Calculated properties

Q: What does rev-vdW-DF2 give for the band of the skeletal bend at N bonded to two C and two Cu (mixed with the symmetric Cu-N stretch of N bonded to two C and two Cu; rock of CH3 bonded to N; one mode per cell) at the reacting site after the step SiMe3(NMe2) → SiMe3* + NMe2* on pristine Cu(110) (A<sub>cell</sub> = 1.1 nm²) (remark: such values missed their lab check in r2SCAN+rVV10; the product may have lower forms)?
A: The harmonic wavenumber is 475 cm-1.

Q: What does TASK on r²SCAN geometries give for Cd-doped GaAlAs<sub>2</sub> (P-4m2, 3.12% of Al sites substituted, 3.4×10²⁰ cm⁻³) (ordered alloy, neutral dopants in a periodic supercell, undoped r2SCAN lattice parameters, without SOC) (remark: the same calculation in HSE06 missed its lab check)?
A: The optical effective mass of the holes is 0.530 m_e and the unscreened plasma energy is 0.943 eV.

Q: What does HSE give for Co at the Zn position (CoZn) in zinc blende ZnS (F-43m, no. 216) (lowest-energy configuration for each charge state) (remark: not checked against measurements)?
A: The transition level above the valence band top at a hydrostatic volume change of -1.5% (0/-1) is 3.040 eV, the transition level above the valence band top at a hydrostatic volume change of +1.5% (0/-1) is 3.076 eV, the transition level above the valence band top at -2% biaxial strain in the (001) plane in the most favourable orientation (0/-1) is 2.975 eV, the transition level above the valence band top at +2% biaxial strain in the (001) plane in the most favourable orientation (0/-1) is 2.974 eV, the transition level above the valence band top at -1% strain under uniaxial stress along [110] in the most favourable orientation (0/-1) is 3.007 eV and the transition level above the valence band top at +1% strain under uniaxial stress along [110] in the most favourable orientation (0/-1) is 3.033 eV.

Q: What does r²SCAN on r²SCAN+rVV10 geometries give for a Cl atom (in ClH2Si; bonded to Si) of reacted SiH2Cl2 (split into ClFH2Si (with F from the slab, with no bond to the surface) and Cl (on Al)) on AlN(10-10), with one F on each top Al and one H on each top N (adsorption density 1.08 nm⁻²) (remark: other products may be lower)?
A: The Bader charge of Cl (ground state) is -0.74 e, the Bader charge of Cl (with the core hole, counting its charge) is 0.04 e and the adsorbate's gain of Bader electrons with the core hole (which overstates the charge transfer) is 0.10.

Task: estimate the rev-vdW-DF2//r²SCAN+rVV10 result for the reaction H(g) + H* → H2(g) (abstraction by a radical) at a surface C atom on H-terminated (110) face of diamond (lateral cell area of 1.07 nm²) (remark: r2SCAN+rVV10 missed its lab check on barriers).
Answer: activation barrier (from the adsorbed state) -0.03 eV, transition-state energy (relative to the separated reactants) -0.18 eV, reverse barrier (from the adsorbed products) 0.43 eV and overall barrier (largest rise from any state to a later one, desorption included) 0.09 eV

Task: estimate the ωB97M-V/C-PCM//B3LYP-D4 result for the reaction of the HF<sub>2</sub>⁻ anion with GeH<sub>2</sub>(SiH<sub>3</sub>)–SiH<sub>3</sub> (model compound for SiGe) that cleaves the Ge–Si linkage in water (1 M etchant, +4 explicit H2O, direct reaction, no adduct formed) (remark: this method missed its lab check).
Answer: Gibbs energy of the reactant complex relative to the separated reactants (25 °C) 36.1 kJ/mol, Gibbs energy of the transition state relative to the separated reactants (Ge-F forms, Ge-Si breaks and H transfer, 25 °C) 157.9 kJ/mol and Gibbs energy of the product complex relative to the separated reactants (25 °C) 19.0 kJ/mol

Q: What does DD-PBE0 on HSE06 geometries give for Mg on Al's site next to Si on Al's site in α-Al2O3 (R-3c) (charge -1, spin 1/2, about C1 symmetry, nucleus: O with 1 Si at 1.73 Å and 3 Al at 1.89 to 2.09 Å, 1.73 Å from the atom with the most spin) (remark: this charge is never the stable one)?
A: The isotropic ¹⁷O hyperfine coupling a is -86.1 MHz, the axial ¹⁷O hyperfine coupling b (A∥ = a + 2b) is -7.23 MHz and the net spin on the atom (in its Voronoi cell) is 0.047 electrons.

Task: estimate the r²SCAN result for an O atom (bonded to 4 In; 3.84 Å from the defect) at an O vacancy (charge +2; the missing O was bonded to 4 In; nearest metals In at 2.3 Å, In at 2.7 Å, In at 2.7 Å, In at 2.9 Å and In at 3.5 Å) in amorphous indium zinc oxide with an atomic In:Zn ratio of 5:1 (remark: not checked against measurements; a learned potential made the glass; includes a lasting rearrangement of the glass; without the cell's charged background, about 0.2 eV higher per unit of positive charge; with the core hole its sign may differ).
Answer: initial-state O 1s binding-energy shift (relative to its element's mean in the defect-free film) 0.32 eV and initial-state O 1s binding-energy shift (relative to the same atom without the defect) 0.34 eV

Q: What does ωB97X-D3(BJ) give for the gas-phase ligand exchange MoHCp(CO)3 + AlCl3 → MoCpCl(CO)3 + AlHCl2?
A: The activation entropy at 298 K and 1 bar (from separated reactants, singlet path) is -166.7 J/(mol K) and the zero-point contribution to the activation enthalpy (from separated reactants, singlet path) is 0.4 kJ/mol.

Q: What does HSE give for the Si_2O≡Si• dangling bond with added OH, near the HfSiO<sub>4</sub>/Si(001) interface (in the silicon, 0.7 Å away from interface 1 with HfSiO<sub>4</sub>, top (001) face) (remark: one site in one model; shallow levels aren't counted; a lower structure may be missing)?
A: The stable charge across the gap of Si is 0.00 e.

Q: What does HSE give for Pt at the Mg position (PtMg) in MgZnO<sub>2</sub> (magnesium zinc oxide) (Pmc2<sub>1</sub>, no. 26) (ordered alloy)?
A: The highest stable charge is 2 e.

Task: estimate the RPBE on rescaled rev-vdW-DF2 geometries result for subsurface S (interstitial) at stepped Rh(211) (S areal density 1.4 nm⁻², energetically preferred site between 2.15 and 4.3 Å deep) (remark: the same calculation in rev-vdW-DF2 missed its lab check on pure metals; metastable, as a structure with a displaced host atom lies lower).
Answer: absorption energy (S taken from gaseous H2S minus H2, negative if exothermic) 2.19 eV and energy relative to S on the surface 4.22 eV

Q: What does r²SCAN with HSE06 band edges + a polaron self-interaction correction give for W at the Ti position (WTi) in rhombohedral barium titanate?
A: The zero phonon line (hole capture at charge +1) is 3.29 eV, the relaxation energy (hole capture at charge +1) is 0.83 eV, the mean phonon energy (hole capture at charge +1) is 77 meV, the lower bound on the Huang Rhys factor (hole capture at charge +1) is 10.8, the classical barrier to nonradiative capture (hole capture at charge +1) is 1.82 eV and the emission width at 300 K (hole capture at charge +1) is 0.63 eV.

Task: estimate the LAK with a full core hole on r²SCAN geometries result for an O atom (neighbours Ga at 1.87 Å (which has 5 O), Ga at 1.92 Å (4 O), In at 2.33 Å (6 O), In at 2.45 Å (6 O); 1.84 Å from the defect) at an O vacancy (charge +2; the missing O was bonded to 3 In and 1 Ga; nearest metals In at 2.1 Å, Ga at 2.4 Å, In at 2.5 Å, In at 2.7 Å and Ga at 3.3 Å) in amorphous indium gallium oxide with an atomic In:Ga ratio of 3:1 (broadened by 1 eV, energy scale aligned to the experimental peak of ZnO) (remark: such values missed their lab check; a learned potential made the glass).
Answer: onset of the O K-edge absorption (where the cross-section reaches 0.25 Mb) 531.94 eV, centroid of the O K-edge absorption (over 528 to 548 eV) 538.75 eV, peak energy of the O K-edge absorption (1st of 3 peaks) 533.8 eV, peak energy of the O K-edge absorption (2nd of 3 peaks) 539.2 eV and peak energy of the O K-edge absorption (3rd of 3 peaks) 542.5 eV

Task: estimate the PBE0-D3(BJ)//ωB97X-D3(BJ) result for the gas-phase silylation CuI + SiHCl3 → Cu(SiCl3) + HI (remark: not checked against measurements).
Answer: reaction enthalpy at 298 K 87.6 kJ/mol

Q: What does r²SCAN+rVV10 give for the ligand transfer F* + B(CH3)3 → CH3* + BF(CH3)2, which hands CH3 to a top In atom (originally bonded to 6 F) on InF3(01-12) (1.17 nm² cell)?
A: The Bader charge of the reacting F atom at the transition state is -0.83 e, the Bader charge of the reacting B atom at the transition state is 2.07 e and the Bader charge of the reacting C atom at the transition state is -0.59 e.

Task: estimate the G0W0@ωB97X-D3(BJ)//ωB97X-D3(BJ) result for gaseous SeBr4 (name: selenium tetrabromide).
Answer: binding energy of occupied level 7 (counted from the highest, with levels of like energy grouped) 15.5 eV

Task: estimate the HSE06+rVV10 on r²SCAN+rVV10 geometries result for one Re atom on free-standing monolayer 1H-MoSe2 with one Se vacancy in the upper face (remark: the same calculation in r2SCAN+rVV10 missed its lab check).
Answer: binding energy (at its deepest site, against the free atom, positive if bound) 4.90 eV and energy relative to an adatom on the pristine sheet (at its deepest site) -3.88 eV

Task: estimate the HSE06 ΔSCF on r²SCAN+rVV10 geometries result for a Cl atom (in Cl5Si2; bonded to Si; one of 4 alike) of the adsorbed product of the step O-H* + Si2Cl6 → O-Si(SiCl3)Cl2* + HCl (SiCl3 = trichlorosilyl) on (010)-oriented β-Ga<sub>2</sub>O<sub>3</sub> with a hydroxylated surface (terminal OH: 5.8 × 10¹⁴ cm⁻², bridging OH: 5.8 × 10¹⁴ cm⁻²) (adsorption density 0.73 nm⁻²) (remark: not checked against measurements; the product may have lower forms).
Answer: core-level Cl 2p3/2 binding-energy shift (relative to Cl bonded to Si in gaseous Si2Cl6) -1.45 eV

Q: What does HISS give for a near-interface V_O plus H for Al<sub>2</sub>O<sub>3</sub> on In-terminated InAs(001) (0.4 Å into the amorphous Al2O3 from interface 1, the upper cation-terminated (001) face of InAs against Al2O3) (remark: one site in one model; includes a wider rearrangement of the stack; a lower structure may be missing; the passivant doesn't stay bonded at the defect; its depth differs with its charge; not checked against measurements)?
A: The binding energy (positive if bound) relative to a free H atom (Fermi level at the VBM of InAs) is 2.49 eV and the binding energy (positive if bound) relative to a free H atom (Fermi level at mid-gap of InAs) is 2.21 eV.

Task: estimate the GGA-PBEsol result for the band of the antisymmetric Mo-N stretch of N bonded to C and three Mo (the lower in wavenumber of 2 such; one mode per cell) at the reacting site after the step NMe2* → NMe* + CH3* (earlier: NMe2 is adsorbed alone) on pristine Mo(110) (A<sub>cell</sub> = 1.1 nm²) (remark: such values missed their lab check in r2SCAN+rVV10; the product may have lower forms).
Answer: harmonic wavenumber 366 cm-1

Q: What does r²SCAN+rVV10 give for the reaction 1/2 S2(g) → S(surface) on initially bare Ir(100), after adsorbing 13.6 S per nm² (1.18 nm² cell) (remark: this method missed its lab check; a rebuilt layer, which a real surface needn't reach)?
A: The mean reaction energy (from zero up to this coverage) is -2.06 eV and the mean reaction energy (from 10.2 per nm² up to this coverage) is -0.38 eV.

Q: What does DD-PBE0 on HSE06 geometries give for Nb at the Hf position neighboring F at the O position (NbHf–FO) in monoclinic hafnium oxide (P2<sub>1</sub>/c, no. 14) (charge 0, spin 1, on the O site with 3 Hf at a mean 2.08 Å, about C1 symmetry, nucleus: O with 3 Hf at 2.12 to 2.22 Å and 1 Nb at 2.17 Å, 2.17 Å from the atom with the most spin)?
A: The isotropic ¹⁷O hyperfine coupling a is 2.19 MHz, the axial ¹⁷O hyperfine coupling b (A∥ = a + 2b) is 1.51 MHz, the quadrupole coupling eQVzz/h of ¹⁷O is -1.32 MHz and the net spin on the atom (in its Voronoi cell) is 0.058 electrons.

Q: What does HSE06+D3(BJ) give for H_i near the a-HfO<sub>2</sub>/1L-WS<sub>2</sub> interface (host a-HfO<sub>2</sub>, depth from interface 1: 6.0 Å, bonded neighbors: 1 O at q = +1, 2 Hf at q = -1) (remark: one site in one model; one charge is only metastable; not converged with the cell's size; its depth differs with its charge; this method missed its lab check)?
A: The transition level above valence band of amorphous HfO2 (+1/-1) is 4.12 eV and the transition level below conduction band of amorphous HfO2 (+1/-1) is 1.44 eV.